{"formula": "SrScAg2Ga2", "sg": "P-3m1", "case": "+0.75% uniaxial strain along [0001]", "xc": "HSE06", "mean atomic volume [Å3/atom]": 23}
{"formula": "CoRu5Mn2", "sg": "P3m1", "xc": "SevenNet-l3i5 (machine-learned potential)", "G_Hill [GPa]": 86.38, "polycrystalline Young's modulus (Hill) [GPa]": 228.4, "c11 [GPa]": 352.1, "c12 [GPa]": 183.0, "c13 [GPa]": 99.69, "c33 [GPa]": 460.2}
{"formula": "CdSiN2", "sg": "I-42d", "case": "-2.4% biaxial strain in the (001) plane", "xc": "PET-MAD-S 1.6 (machine-learned potential)", "elastic strain energy [meV per atom]": 10.46, "mean biaxial stress (tension positive) [GPa]": -5.960}
{"formula": "Li2N2C2SO", "sg": "Pm", "xc": "HSE06+D3(BJ)", "me* [m_e]": 1.54}
{"formula": "Ga3O", "sg": "P6322", "xc": "GGA-PBEsol", "theoretical energy gap [eV]": 0.0}
{"formula": "Al4CuPtEu2", "sg": "Amm2", "xc": "GGA-PBEsol", "net spin moment [μB per atom]": 1.7}
{"formula": "Mo15Ta", "sg": "Pm-3m", "case": "(001) biaxial strain, ε = +1%", "xc": "HSE06", "theoretical energy gap [eV]": 0.0}
{"formula": "Cu4Co4Ru", "sg": "I4/mmm", "xc": "r²SCAN", "D_calc [g cm⁻³]": 9.426, "average nearest-neighbor distance [Å]": 2.467, "lattice constant a [Å]": 7.579, "c-axis length [Å]": 3.625, "average of the 12 shortest interatomic distances from the Co site [Å]": 2.521}